Computed values

Calculations on H in an interstitial position in zinc(II) oxide (P6₃mc, No. 186) (in the growth environment that most promotes this defect) with r2SCAN with HSE06 band edges yield a formation energy for EF in the middle of the band gap of 0.46 eV.

Calculations on K at the Ba position in barium dititanate (Pnma, No. 62) (in the growth environment that most promotes this defect) with r2SCAN with HSE06 band edges (remark: further charges may be stable) yield a formation energy for EF in the middle of the band gap of 0.60 eV.

Calculations on Mn at the Ta position in Bi3 O7 Ta1 (P1̄, No. 2) (1b site (0, 0, 0.5), under growth conditions most favorable to the defect) with r2SCAN with HSE06 band edges (remark: further charges may be stable) yield a formation energy for EF in the middle of the band gap of 0.16 eV.

Calculations on Si on Al's site in α-CaAlF5 (C2/c) (in the growth that favours it most) with r2SCAN with HSE06 band edges yield a formation energy for EF in the middle of the band gap of -0.39 eV.

With r2SCAN with HSE06 band edges, we obtain for Si at the Al position in Al2 O7 Sb2 Sr1 (R32, No. 155) (in the growth environment that most promotes this defect) a formation energy for EF in the middle of the band gap of 0.20 eV.

Calculations on N at the O position in La2 O4 Se1 Si1 (Pbcm, No. 57) (8e site at (0.45, 0.23, 0.62), most favorable growth conditions for the defect) with r2SCAN with HSE06 band edges yield a formation energy for EF in the middle of the band gap of 0.00 eV.

Calculations on Fe at the Al position in alpha-silver aluminum oxide (Δμ from equilibrium with the host's decomposition products) with r2SCAN with HSE06 band edges yield a formation energy for EF in the middle of the band gap of 0.40 eV.

Calculations on interstitial Ti in orthorhombic Y2TiO5 (Pnma) (in the growth that favours it most) with r2SCAN with HSE06 band edges (remark: further charges may be stable) yield a formation energy for EF in the middle of the band gap of -0.97 eV.

With r2SCAN with HSE06 band edges, we obtain for Ho at the Mg position in tetragonal magnesium fluoride (in the growth environment that most promotes this defect) (remark: further charges may be stable) a formation energy for EF in the middle of the band gap of -1.16 eV.

With r2SCAN+rVV10 with HSE06 band edges, we obtain for O at the Cl position in C₁₁H₁₆Cl₃N₅Pd (P1̄, No. 2) (2i site at (0.05, 0.89, 0.79), in equilibrium with the host's decomposition products) a formation energy for EF in the middle of the band gap of 0.21 eV.

Calculations on Mn at the Hf position in Hf1 O4 Sn1 (Cmmm, No. 65) (in the growth environment that most promotes this defect) with r2SCAN with HSE06 band edges (remark: further charges may be stable) yield a formation energy for EF in the middle of the band gap of 0.63 eV.

With r2SCAN with HSE06 band edges, we obtain for Nb at the Ti position in O9 P2 Sr2 Ti1 (Cc, No. 9) (in the growth environment that most promotes this defect) (remark: further charges may be stable) a formation energy for EF in the middle of the band gap of -1.32 eV.

With r2SCAN+rVV10 with HSE06 band edges, we obtain for Mn at the Ca position in rock-salt calcium selenide (Fm3̄m, No. 225) (in the growth environment that most promotes this defect) a formation energy for EF in the middle of the band gap of 0.43 eV.

With r2SCAN with HSE06 band edges, we obtain for Ca on W's site in Ba2CaWO6 (I4/m) (in the growth that favours it most) a formation energy for EF in the middle of the band gap of 3.96 eV.

With r2SCAN with HSE06 band edges, we obtain for Ba on Sc's site in Ba3Sc4O9 (R-3m) (site 6c at 0 0 0.16, in the growth that favours it most) (remark: further charges may be stable) a formation energy for EF in the middle of the band gap of 1.56 eV.

Calculations on Nb at the W position in tetragonal Sr₂CaWO₆ (in the growth environment that most promotes this defect) with r2SCAN with HSE06 band edges (remark: The perfect crystal gains by a distortion that a defect or a carrier set off in another calculation, so it is probably unstable at 0 K, and these numbers are for the undistorted form) yield a formation energy for EF in the middle of the band gap of 0.31 eV.